DFT results

r2SCAN+rVV10 gives thallium cerium manganese sulfide (Tl2Ce2MnS6) (C2/m) a volume magnetization μ0M of 0.20 T. hybrid DFT (HSE06) gives BaSr5S6 (C2/m) a theoretical minimum direct band gap of 3.74 eV and a theoretical band gap including spin-orbit coupling of 3.32 eV. DFT (r2SCAN) gives intermetallic LaFeSn3 (I4mm) an average interband contribution to Im(ε) in the 800–2500 nm range of 33. DFT (r2SCAN) predicts that lanthanum platinum boride (La3Pt13B2) (P6/mmm) has an ε′(633 nm) of -3.5 and an imaginary part of the dielectric function at 633 nm of 24. DFT (r2SCAN) gives intermetallic RuRhPt6 (C2/m) an elastic modulus c11 of 370 GPa, an elastic modulus c12 of 207 GPa, an elastic modulus c13 of 184 GPa, an elastic modulus c22 of 361 GPa, an elastic modulus c23 of 217 GPa and an elastic modulus c33 of 384 GPa. DFT (r2SCAN) gives lanthanum rhodium iridium germanide (LaRhIrGe2) (I-4m2) a K0 of 133 GPa. DFT (r2SCAN) gives Cr2AsSe (P-6m2) a g(EF) of 0.22 per eV per atom. DFT (r2SCAN) gives YCuPb (P63mc) a mean Bader charge on yttrium atoms of 1.63 e, a mean Bader charge on copper atoms of -0.56 e and a mean Bader charge on lead atoms of -1.07 e. DFT (r2SCAN) predicts that strontium scandium indium sulfide (Sr2ScInS5) (Cmc2_1) has a modulus of rigidity of 27.3 GPa, a Young's modulus of 68.3 GPa, a ν of 0.25, a volumetric mass density of 3.85 g/cm^3, a bulk modulus under hydrostatic loading of 45.0 GPa and a universal elastic anisotropy (AU) of 0.48. DFT (r2SCAN) gives Ni2In-type europium dihydride an ε2^inter(3 eV) of 1.0 and an ε2^inter(5 eV) of 8.2. DFT (r2SCAN) gives magnesium rhodium palladium boride (Mg2Rh5PdB2) (P4/mbm) a Pd quadrupolar coupling magnitude of 59.6 MHz, a highest-frequency Pd NQR line of 17.9 MHz, an electric field gradient Vzz at B of 0.52 ×10²¹ V/m², a ηQ(B) of 0.42, a B quadrupolar coupling magnitude of 0.509 MHz and a highest-frequency B NQR line of 0.262 MHz. r2SCAN+rVV10 predicts that Tl4GeS4 (Cc) has a K0 of 23 GPa. DFT (r2SCAN) gives intermetallic V3FeRu4 (R-3m) a mean Bader charge on vanadium atoms of 1.15 e, a mean Bader charge on iron atoms of 0.44 e and a mean Bader charge on ruthenium atoms of -0.97 e. DFT (r2SCAN) gives yttrium iron ruthenium silicide (Y2FeRuSi2) (P-4m2) an yttrium 4d occupation number per atom of 2.1, a band center ε_4d − EF of occupied Y states of -2.03 eV, an iron 3d occupation number per atom of 6.7, a band center ε_3d − EF of occupied Fe states of -2.78 eV, a ruthenium 4d occupation number per atom of 7.5 and a band center ε_4d − EF of occupied Ru states of -2.63 eV. DFT (r2SCAN) predicts that potassium gadolinium beryllium sulfide (KGdBeS3) (Cmcm) has a conduction-band density-of-states effective mass of 0.96 m₀, an effective density of states for electrons at T = 300 K of 2.4e+19 cm⁻³, a spacing of the two lowest conduction bands in the spin channel of the CBM of 0.14 eV, an effective mass of holes of 1.2 m₀, a mh* (DOS) of 3.3 m₀ and a NV (300 K) of 1.5e+20 cm⁻³. hybrid DFT (HSE06) predicts that C2H3CuN4S (P2_1/c) has a theoretical minimum direct band gap of 3.73 eV and a theoretical band gap including spin-orbit coupling of 3.62 eV.